Relaxed structures from a DFT study of Pt at the Σ3 (112)[1-10] symmetric tilt grain boundary in fcc Cu

They can include metastable forms and reference structures, such as a clean host or a free molecule. Learned potentials proposed many of the starting structures, and made any amorphous part.

A periodic cell (Cu231Pt), relaxed in r2SCAN with the first 20 atoms held:
232
Lattice="5.0567 6.1932 0 -5.0567 6.1932 0 0 0 42.5377" pbc="T T T"
Cu 0 0.061 0.922
Cu -1.264 4.151 0.874
Cu 1.264 4.15 0.874
Cu -2.528 6.254 0.922
Cu 0 6.254 0.922
Cu 2.528 6.254 0.922
Cu -1.264 10.344 0.874
Cu 1.264 10.344 0.874
Cu -2.529 3.63 40.982
Cu 0 3.63 40.982
Cu 2.529 3.63 40.982
Cu 0 9.823 40.982
Cu -3.793 5.758 41.424
Cu -1.264 5.758 41.424
Cu 1.264 5.758 41.424
Cu 3.793 5.758 41.424
Cu -1.264 1.926 42.401
Cu 1.264 1.926 42.401
Cu -1.264 8.119 42.401
Cu 1.264 8.119 42.401
Cu 0.001 2.331 2.023
Cu -2.527 8.524 2.023
Cu 0.001 8.524 2.023
Cu 2.53 8.524 2.022
Cu -3.791 6.586 2.957
Cu -1.262 6.586 2.958
Cu 1.266 6.586 2.957
Cu 3.794 6.586 2.957
Cu -2.525 4.501 3.231
Cu 0.003 4.501 3.23
Cu 2.531 4.501 3.231
Cu 0.003 10.694 3.23
Cu -1.262 2.543 4.206
Cu 1.267 2.544 4.206
Cu -1.262 8.737 4.206
Cu 1.267 8.737 4.206
Cu 0.002 0.498 5.028
Cu -2.527 6.691 5.029
Cu 0.001 6.691 5.029
Cu 2.53 6.691 5.028
Cu -1.263 4.627 5.548
Cu 1.265 4.627 5.548
Cu -1.263 10.82 5.548
Cu 1.265 10.82 5.548
Cu 0.001 2.596 6.391
Cu -2.528 8.789 6.392
Cu 0.001 8.789 6.392
Cu 2.529 8.788 6.392
Cu -3.793 6.72 7.153
Cu -1.265 6.719 7.153
Cu 1.263 6.719 7.152
Cu 3.792 6.72 7.152
Cu -2.531 4.66 7.793
Cu -0.002 4.66 7.794
Cu 2.526 4.66 7.793
Cu -0.003 10.854 7.794
Cu -1.266 2.609 8.576
Cu 1.262 2.609 8.576
Cu -1.267 8.802 8.576
Cu 1.261 8.802 8.576
Cu -0.004 0.544 9.313
Cu -2.532 6.736 9.314
Cu -0.003 6.737 9.313
Cu 2.525 6.736 9.311
Cu -3.798 4.677 10.003
Cu -1.268 4.677 10.003
Cu 1.261 4.677 10.005
Cu 3.787 4.677 10.005
Cu -0.004 2.62 10.763
Cu -2.533 8.813 10.764
Cu -0.006 8.813 10.763
Cu 2.524 8.813 10.758
Cu 3.785 6.75 11.488
Cu -3.799 6.751 11.489
Cu -1.269 6.751 11.488
Cu 1.26 6.75 11.488
Cu -2.535 4.69 12.194
Cu -0.005 4.69 12.198
Cu 2.522 4.689 12.203
Cu -0.008 10.883 12.198
Cu -1.273 2.63 12.949
Cu 1.259 8.823 12.949
Cu 1.256 2.631 12.958
Cu -1.269 8.824 12.958
Cu -0.014 0.571 13.669
Cu -2.536 6.765 13.665
Cu -0.002 6.764 13.669
Cu 2.52 6.763 13.672
Cu -3.802 4.698 14.379
Cu -1.272 4.699 14.379
Cu 1.255 4.702 14.391
Cu 3.784 4.702 14.391
Cu -0.017 2.647 15.156
Cu -2.537 8.838 15.158
Cu -0.001 8.84 15.155
Cu 2.52 8.831 15.154
Cu -3.825 6.776 15.82
Cu -1.25 6.776 15.82
Cu 1.261 6.777 15.857
Cu 3.777 6.777 15.857
Cu -2.538 4.678 16.552
Cu -0.008 4.71 16.569
Cu 2.518 4.715 16.573
Cu -0.012 10.903 16.569
Cu -1.281 2.639 17.391
Cu 1.226 2.682 17.377
Cu 1.262 8.832 17.39
Cu -1.245 8.875 17.377
Cu -0.05 0.591 18.042
Pt -2.539 6.786 18.043
Cu 0.029 6.784 18.041
Cu 2.518 6.781 18.042
Cu -1.25 4.662 18.759
Cu 1.26 4.697 18.752
Cu 3.773 4.698 18.753
Cu 1.226 10.855 18.759
Cu -0.016 2.668 19.72
Cu -2.54 8.866 19.741
Cu -0.007 8.86 19.72
Cu 2.518 8.856 19.72
Cu -3.836 6.719 20.213
Cu -1.242 6.718 20.213
Cu 1.263 6.726 20.18
Cu 3.773 6.727 20.181
Cu 1.253 4.367 21.147
Cu -1.274 10.561 21.147
Cu -1.277 4.363 21.157
Cu 1.255 10.556 21.156
Cu -1.279 2.135 22.14
Cu 1.251 8.328 22.14
Cu -0.02 0.031 22.236
Cu 1.248 2.136 22.151
Cu -2.54 6.223 22.233
Cu -0.004 6.225 22.236
Cu 2.516 6.223 22.23
Cu -1.277 8.329 22.151
Cu -2.543 3.943 23.313
Cu -0.013 3.945 23.312
Cu 2.514 3.945 23.309
Cu -0.015 10.139 23.312
Cu -3.807 5.876 24.263
Cu -1.278 5.876 24.263
Cu 1.252 5.874 24.265
Cu 3.776 5.874 24.265
Cu -0.017 1.771 24.511
Cu -2.544 7.963 24.509
Cu -0.014 7.964 24.511
Cu 2.513 7.964 24.508
Cu -1.28 3.723 25.498
Cu 1.249 3.722 25.498
Cu -1.28 9.915 25.498
Cu 1.249 9.916 25.498
Cu -2.543 5.769 26.329
Cu -0.014 5.77 26.329
Cu 2.514 5.768 26.333
Cu -0.015 11.963 26.329
Cu -1.279 1.643 26.837
Cu 1.251 1.643 26.837
Cu -1.278 7.836 26.837
Cu 1.252 7.836 26.837
Cu -2.542 3.675 27.685
Cu -0.014 3.676 27.684
Cu 2.515 3.674 27.686
Cu -0.014 9.869 27.684
Cu -3.805 5.748 28.45
Cu -1.276 5.748 28.45
Cu 1.251 5.749 28.451
Cu 3.781 5.749 28.451
Cu -0.01 1.617 29.086
Cu -2.539 7.81 29.087
Cu -0.01 7.811 29.087
Cu 2.518 7.81 29.088
Cu -1.274 3.671 29.87
Cu 1.254 3.672 29.87
Cu -1.274 9.865 29.87
Cu 1.254 9.865 29.87
Cu -2.538 5.74 30.61
Cu -0.01 5.741 30.61
Cu 2.519 5.741 30.61
Cu -0.009 11.934 30.61
Cu -1.272 1.61 31.3
Cu 1.256 1.61 31.299
Cu -1.272 7.803 31.299
Cu 1.256 7.803 31.3
Cu -2.536 3.671 32.057
Cu -0.008 3.671 32.057
Cu 2.521 3.671 32.057
Cu -0.008 9.864 32.057
Cu -3.799 5.736 32.787
Cu -1.271 5.736 32.787
Cu 1.258 5.736 32.787
Cu 3.786 5.736 32.787
Cu -0.006 1.608 33.494
Cu -2.534 7.801 33.493
Cu -0.006 7.801 33.494
Cu 2.523 7.8 33.494
Cu -1.27 3.669 34.25
Cu 1.259 9.863 34.25
Cu 1.259 3.67 34.25
Cu -1.27 9.863 34.25
Cu -2.533 5.733 34.968
Cu -0.004 5.733 34.968
Cu 2.524 5.733 34.968
Cu -0.004 11.926 34.968
Cu -1.268 1.606 35.679
Cu 1.261 1.606 35.679
Cu -1.268 7.799 35.679
Cu 1.261 7.8 35.679
Cu -2.531 3.669 36.454
Cu -0.003 3.669 36.454
Cu 2.525 3.669 36.454
Cu -0.003 9.862 36.454
Cu -3.795 5.727 37.145
Cu -1.266 5.727 37.145
Cu 1.262 5.727 37.145
Cu 3.79 5.727 37.145
Cu -0.001 1.606 37.853
Cu -2.53 7.799 37.853
Cu -0.001 7.799 37.853
Cu 2.527 7.799 37.853
Cu -1.265 3.666 38.68
Cu 1.263 3.666 38.68
Cu -1.265 9.859 38.68
Cu 1.263 9.86 38.68
Cu -2.529 5.718 39.307
Cu 0 5.718 39.307
Cu 2.528 5.718 39.307
Cu 0 11.912 39.307
Cu -1.263 1.605 40.013
Cu 1.266 1.605 40.013
Cu -1.263 7.798 40.013
Cu 1.265 7.798 40.013

A periodic cell (Cu231Pt), relaxed in r2SCAN with the first 20 atoms held:
232
Lattice="5.0567 6.1932 0 -5.0567 6.1932 0 0 0 42.5377" pbc="T T T"
Cu 0 0.061 0.922
Cu -1.264 4.151 0.874
Cu 1.264 4.15 0.874
Cu -2.528 6.254 0.922
Cu 0 6.254 0.922
Cu 2.528 6.254 0.922
Cu -1.264 10.344 0.874
Cu 1.264 10.344 0.874
Cu -2.529 3.63 40.982
Cu 0 3.63 40.982
Cu 2.529 3.63 40.982
Cu 0 9.823 40.982
Cu -3.793 5.758 41.424
Cu -1.264 5.758 41.424
Cu 1.264 5.758 41.424
Cu 3.793 5.758 41.424
Cu -1.264 1.926 42.401
Cu 1.264 1.926 42.401
Cu -1.264 8.119 42.401
Cu 1.264 8.119 42.401
Cu 0.001 2.329 2.024
Cu -2.527 8.523 2.024
Cu 0.001 8.523 2.024
Cu 2.53 8.523 2.023
Cu -3.791 6.582 2.957
Cu -1.262 6.582 2.957
Cu 1.266 6.582 2.957
Cu 3.794 6.582 2.957
Cu -2.525 4.497 3.234
Cu 0.003 4.497 3.234
Cu 2.531 4.497 3.235
Cu 0.003 10.69 3.235
Cu -1.262 2.537 4.208
Cu 1.267 2.537 4.208
Cu -1.262 8.73 4.208
Cu 1.267 8.731 4.208
Cu 0.001 0.489 5.029
Cu -2.527 6.682 5.029
Cu 0.001 6.682 5.029
Cu 2.53 6.682 5.029
Cu -1.263 4.618 5.552
Cu 1.265 4.618 5.552
Cu -1.263 10.811 5.553
Cu 1.265 10.811 5.553
Cu 0.001 2.584 6.393
Cu -2.528 8.778 6.394
Cu 0.001 8.778 6.394
Cu 2.529 8.778 6.393
Cu -3.793 6.708 7.155
Cu -1.265 6.708 7.155
Cu 1.264 6.708 7.155
Cu 3.792 6.708 7.155
Cu -2.531 4.648 7.797
Cu -0.002 4.648 7.797
Cu 2.526 4.648 7.798
Cu -0.002 10.841 7.798
Cu -1.266 2.595 8.578
Cu 1.261 2.596 8.579
Cu -1.266 8.788 8.578
Cu 1.263 8.789 8.579
Cu -0.004 0.529 9.317
Cu -2.532 6.722 9.317
Cu -0.003 6.722 9.317
Cu 2.526 6.722 9.317
Cu -3.797 4.663 10.007
Cu -1.269 4.662 10.006
Cu 1.26 4.663 10.008
Cu 3.788 4.662 10.009
Cu -0.006 2.603 10.765
Cu -2.534 8.797 10.764
Cu -0.003 8.797 10.764
Cu 2.525 8.796 10.765
Cu -3.799 6.734 11.496
Cu -1.27 6.734 11.492
Cu 1.26 6.734 11.496
Cu 3.787 6.735 11.498
Cu -2.534 4.671 12.199
Cu -0.007 4.671 12.199
Cu 2.522 4.673 12.201
Cu -0.006 10.866 12.201
Cu -1.271 2.61 12.962
Cu 1.255 2.613 12.956
Cu -1.271 8.805 12.952
Cu 1.26 8.806 12.956
Cu -0.007 0.551 13.684
Cu -2.536 6.744 13.673
Cu -0.008 6.744 13.673
Cu 2.52 6.745 13.684
Cu -3.797 4.682 14.386
Cu -1.273 4.679 14.383
Cu 1.252 4.682 14.386
Cu 3.784 4.683 14.384
Cu -2.54 8.812 15.149
Cu -0.006 8.812 15.149
Cu -0.01 2.621 15.168
Cu 2.52 8.814 15.168
Cu -3.797 6.762 15.862
Cu -1.274 6.752 15.853
Cu 1.249 6.763 15.862
Cu 3.783 6.759 15.868
Cu 2.497 4.688 16.54
Cu 0.012 10.881 16.539
Cu -2.531 4.688 16.561
Cu -0.017 4.688 16.561
Cu -1.274 8.78 17.345
Cu -1.275 2.635 17.399
Cu 1.254 2.629 17.392
Cu 1.254 8.822 17.392
Cu 0.008 0.607 18.038
Cu -2.535 6.769 18.036
Cu -0.014 6.769 18.036
Cu 2.5 6.8 18.038
Cu -3.752 4.685 18.738
Cu -1.275 4.686 18.737
Cu 1.203 4.686 18.738
Pt 3.783 4.685 18.762
Cu -0.01 2.668 19.716
Cu -2.553 8.823 19.735
Cu 0.002 8.823 19.736
Cu 2.516 8.861 19.715
Cu -3.801 6.719 20.171
Cu -1.275 6.706 20.168
Cu 1.251 6.72 20.172
Cu 3.781 6.769 20.203
Cu -1.275 4.359 21.136
Cu 1.256 4.363 21.142
Cu 1.25 10.555 21.142
Cu -1.276 10.54 21.223
Cu 1.251 2.131 22.141
Cu 1.248 8.324 22.142
Cu -0.009 0.032 22.226
Cu -1.279 2.139 22.153
Cu -2.543 6.215 22.212
Cu -0.01 6.215 22.212
Cu 2.513 6.225 22.226
Cu -1.279 8.307 22.172
Cu -2.544 3.948 23.304
Cu -0.014 3.948 23.304
Cu 2.507 3.94 23.324
Cu -0.007 10.133 23.324
Cu -1.279 5.884 24.247
Cu -3.806 5.881 24.254
Cu 1.248 5.881 24.254
Cu 3.778 5.877 24.255
Cu -0.017 1.776 24.509
Cu -2.546 7.965 24.525
Cu -0.015 7.966 24.526
Cu 2.513 7.969 24.51
Cu -1.28 3.733 25.49
Cu 1.245 3.73 25.499
Cu -1.28 9.923 25.503
Cu 1.252 9.923 25.5
Cu -2.542 5.779 26.321
Cu -0.016 5.779 26.321
Cu 2.513 5.778 26.323
Cu -0.014 11.972 26.323
Cu -1.278 1.652 26.835
Cu 1.249 1.651 26.84
Cu -1.278 7.845 26.844
Cu 1.251 7.844 26.84
Cu -2.54 3.685 27.683
Cu -0.016 3.685 27.683
Cu 2.514 3.685 27.686
Cu -0.013 9.879 27.686
Cu -3.804 5.758 28.447
Cu -1.277 5.758 28.446
Cu 1.251 5.758 28.447
Cu 3.78 5.759 28.446
Cu -0.011 1.626 29.087
Cu -2.539 7.82 29.089
Cu -0.011 7.82 29.089
Cu 2.518 7.819 29.087
Cu -1.275 3.681 29.87
Cu 1.252 3.681 29.869
Cu -1.275 9.874 29.869
Cu 1.255 9.874 29.869
Cu -2.538 5.75 30.608
Cu -0.01 5.75 30.608
Cu 2.519 5.749 30.607
Cu -0.01 11.942 30.607
Cu -1.272 1.618 31.299
Cu 1.256 1.618 31.299
Cu -1.272 7.811 31.3
Cu 1.256 7.811 31.299
Cu -2.536 3.679 32.057
Cu -0.008 3.679 32.057
Cu 2.52 3.678 32.056
Cu -0.008 9.872 32.056
Cu -3.8 5.742 32.785
Cu -1.271 5.743 32.785
Cu 1.257 5.742 32.785
Cu 3.785 5.743 32.785
Cu -0.006 1.614 33.493
Cu -2.535 7.807 33.493
Cu -0.006 7.807 33.493
Cu 2.522 7.807 33.493
Cu -1.27 3.676 34.249
Cu 1.259 3.675 34.25
Cu -1.27 9.869 34.249
Cu 1.258 9.869 34.25
Cu -2.533 5.738 34.967
Cu -0.005 5.738 34.967
Cu 2.524 5.738 34.967
Cu -0.005 11.932 34.967
Cu -1.268 1.611 35.678
Cu 1.261 1.611 35.678
Cu -1.268 7.804 35.678
Cu 1.261 7.804 35.678
Cu -2.532 3.673 36.454
Cu -0.003 3.673 36.454
Cu 2.525 3.673 36.454
Cu -0.003 9.866 36.454
Cu -3.795 5.731 37.145
Cu -1.267 5.731 37.145
Cu 1.262 5.731 37.145
Cu 3.79 5.731 37.144
Cu -0.001 1.609 37.852
Cu -2.53 7.802 37.853
Cu -0.001 7.802 37.852
Cu 2.527 7.802 37.853
Cu -1.265 3.668 38.679
Cu 1.264 3.668 38.68
Cu -1.265 9.862 38.679
Cu 1.263 9.862 38.679
Cu -2.529 5.72 39.306
Cu 0 5.721 39.306
Cu 2.528 5.72 39.306
Cu 0 11.914 39.306
Cu -1.263 1.606 40.013
Cu 1.265 1.606 40.013
Cu -1.263 7.8 40.013
Cu 1.265 7.8 40.013

A periodic cell (Cu231Pt), relaxed in r2SCAN with the first 20 atoms held:
232
Lattice="5.0567 6.1932 0 -5.0567 6.1932 0 0 0 42.5377" pbc="T T T"
Cu 0 0.061 0.922
Cu -1.264 4.151 0.874
Cu 1.264 4.15 0.874
Cu -2.528 6.254 0.922
Cu 0 6.254 0.922
Cu 2.528 6.254 0.922
Cu -1.264 10.344 0.874
Cu 1.264 10.344 0.874
Cu -2.529 3.63 40.982
Cu 0 3.63 40.982
Cu 2.529 3.63 40.982
Cu 0 9.823 40.982
Cu -3.793 5.758 41.424
Cu -1.264 5.758 41.424
Cu 1.264 5.758 41.424
Cu 3.793 5.758 41.424
Cu -1.264 1.926 42.401
Cu 1.264 1.926 42.401
Cu -1.264 8.119 42.401
Cu 1.264 8.119 42.401
Cu 0.001 2.328 2.023
Cu -2.527 8.521 2.023
Cu 0.001 8.521 2.023
Cu 2.53 8.521 2.023
Cu -3.791 6.577 2.956
Cu -1.262 6.577 2.956
Cu 1.266 6.577 2.956
Cu 3.794 6.577 2.955
Cu -2.525 4.492 3.236
Cu 0.003 4.492 3.237
Cu 2.531 4.492 3.237
Cu 0.003 10.685 3.237
Cu -1.262 2.529 4.207
Cu 1.267 2.529 4.207
Cu -1.262 8.722 4.208
Cu 1.267 8.723 4.207
Cu 0.002 0.478 5.027
Cu -2.527 6.672 5.027
Cu 0.002 6.672 5.027
Cu 2.53 6.672 5.027
Cu -1.263 4.607 5.553
Cu 1.265 4.607 5.553
Cu -1.263 10.801 5.554
Cu 1.265 10.801 5.553
Cu 0.001 2.572 6.393
Cu -2.528 8.765 6.393
Cu 0.001 8.765 6.393
Cu 2.529 8.765 6.393
Cu -3.793 6.694 7.153
Cu -1.265 6.694 7.153
Cu 1.264 6.694 7.153
Cu 3.792 6.694 7.153
Cu -2.531 4.633 7.797
Cu -0.002 4.633 7.797
Cu 2.526 4.633 7.798
Cu -0.002 10.827 7.798
Cu -1.266 2.579 8.577
Cu 1.262 2.579 8.577
Cu -1.266 8.773 8.577
Cu 1.262 8.772 8.577
Cu -0.003 0.512 9.315
Cu -2.532 6.705 9.315
Cu -0.003 6.705 9.315
Cu 2.525 6.705 9.315
Cu -1.269 4.644 10.005
Cu 1.26 4.644 10.007
Cu 3.788 4.644 10.008
Cu 1.26 10.837 10.007
Cu -0.005 2.585 10.762
Cu -2.533 8.778 10.763
Cu -0.004 8.778 10.763
Cu 2.524 8.778 10.763
Cu -3.799 6.714 11.492
Cu -1.27 6.714 11.491
Cu 1.26 6.714 11.492
Cu 3.787 6.714 11.493
Cu -2.534 4.651 12.198
Cu -0.008 4.651 12.198
Cu 2.522 4.651 12.2
Cu -0.006 10.844 12.2
Cu -1.271 2.59 12.955
Cu 1.256 2.589 12.954
Cu -1.271 8.783 12.953
Cu 1.26 8.782 12.954
Cu -0.008 0.528 13.677
Cu -2.535 6.721 13.673
Cu -0.008 6.721 13.673
Cu 2.521 6.721 13.677
Cu -3.797 4.656 14.381
Cu -1.273 4.655 14.387
Cu 1.252 4.655 14.381
Cu 3.784 4.657 14.383
Cu -0.011 2.594 15.16
Cu -2.539 8.787 15.151
Cu -0.006 8.787 15.151
Cu 2.522 8.787 15.16
Cu -3.8 6.729 15.853
Cu -1.274 6.728 15.853
Cu 1.252 6.729 15.853
Cu 3.783 6.733 15.86
Cu 2.51 4.662 16.548
Cu -0.002 10.856 16.548
Cu -2.536 4.661 16.565
Cu -0.013 4.661 16.566
Cu -1.275 2.605 17.393
Cu 1.25 2.599 17.373
Cu -1.275 8.788 17.357
Cu 1.257 8.793 17.373
Cu -0.005 0.553 18.023
Cu -2.538 6.74 18.025
Cu -0.012 6.74 18.025
Cu 2.512 6.746 18.023
Cu -3.798 4.659 18.726
Cu -1.276 4.668 18.739
Cu 1.247 4.659 18.726
Cu 3.782 4.672 18.662
Cu -2.557 8.802 19.628
Cu 0.006 8.803 19.628
Cu -0.016 2.627 19.692
Cu 2.522 8.82 19.692
Cu 3.782 6.704 20.144
Cu -3.798 6.697 20.153
Cu -1.275 6.715 20.171
Cu 1.248 6.698 20.153
Cu -1.275 4.325 21.126
Cu 1.21 4.312 21.126
Pt -1.275 10.468 21.129
Cu 1.297 10.504 21.125
Cu -1.278 2.11 22.138
Cu 0.004 0.018 22.201
Cu 1.256 2.097 22.171
Cu -2.547 6.17 22.188
Cu -0.005 6.17 22.188
Cu 2.502 6.211 22.202
Cu 1.245 8.29 22.172
Cu -1.278 8.223 22.316
Cu -2.534 3.928 23.311
Cu -0.022 3.928 23.311
Cu 2.49 3.93 23.347
Cu 0.011 10.123 23.348
Cu -3.8 5.891 24.24
Cu -1.278 5.901 24.227
Cu 1.245 5.891 24.239
Cu 3.779 5.887 24.236
Cu -0.017 1.779 24.535
Cu 2.515 7.972 24.535
Cu -2.551 7.97 24.59
Cu -0.008 7.971 24.59
Cu -1.279 3.757 25.5
Cu 1.241 3.755 25.509
Cu -1.279 9.948 25.514
Cu 1.258 9.948 25.509
Cu -2.539 5.812 26.318
Cu -0.017 5.812 26.317
Cu 2.514 5.81 26.314
Cu -0.013 12.003 26.314
Cu -1.277 1.682 26.85
Cu 1.247 1.679 26.867
Cu -1.277 7.873 26.877
Cu 1.255 7.873 26.866
Cu -2.539 3.718 27.692
Cu -0.015 3.718 27.692
Cu 2.513 3.718 27.694
Cu -0.011 9.911 27.695
Cu -3.804 5.787 28.447
Cu 1.252 5.787 28.447
Cu 3.781 5.789 28.445
Cu -1.276 5.786 28.452
Cu -0.012 1.654 29.099
Cu -2.54 7.847 29.104
Cu -0.009 7.847 29.104
Cu 2.52 7.848 29.099
Cu -1.274 3.707 29.877
Cu 1.253 3.709 29.876
Cu -1.274 9.902 29.876
Cu 1.255 9.902 29.877
Cu -2.538 5.774 30.613
Cu -0.009 5.774 30.613
Cu 2.52 5.774 30.611
Cu -0.009 11.968 30.611
Cu -1.272 1.641 31.308
Cu 1.255 1.642 31.308
Cu -1.272 7.835 31.309
Cu 1.258 7.835 31.307
Cu -2.536 3.701 32.063
Cu -0.008 3.701 32.063
Cu 2.521 3.701 32.061
Cu -0.007 9.894 32.062
Cu -3.799 5.763 32.79
Cu -1.271 5.763 32.791
Cu 1.258 5.763 32.79
Cu 3.786 5.763 32.789
Cu -0.006 1.633 33.499
Cu -2.534 7.826 33.499
Cu -0.005 7.826 33.499
Cu 2.523 7.826 33.499
Cu -1.269 3.693 34.255
Cu 1.259 3.693 34.254
Cu -1.269 9.885 34.254
Cu 1.259 9.886 34.254
Cu -2.533 5.753 34.971
Cu -0.004 5.753 34.971
Cu 2.525 5.753 34.97
Cu -0.004 11.947 34.97
Cu -1.267 1.625 35.682
Cu 1.261 1.625 35.682
Cu -1.267 7.818 35.681
Cu 1.261 7.818 35.682
Cu -2.531 3.685 36.458
Cu -0.003 3.684 36.458
Cu 2.526 3.684 36.457
Cu -0.003 9.878 36.457
Cu -3.795 5.741 37.147
Cu -1.266 5.741 37.147
Cu 1.262 5.741 37.147
Cu 3.791 5.741 37.147
Cu -0.001 1.617 37.855
Cu -2.529 7.81 37.854
Cu -0.001 7.81 37.854
Cu 2.527 7.81 37.855
Cu -1.265 3.674 38.682
Cu 1.264 3.674 38.682
Cu -1.265 9.867 38.682
Cu 1.263 9.867 38.682
Cu -2.529 5.725 39.307
Cu 0 5.725 39.307
Cu 2.528 5.725 39.307
Cu 0 11.918 39.307
Cu -1.263 1.609 40.014
Cu 1.265 1.609 40.013
Cu -1.263 7.802 40.013
Cu 1.265 7.802 40.013
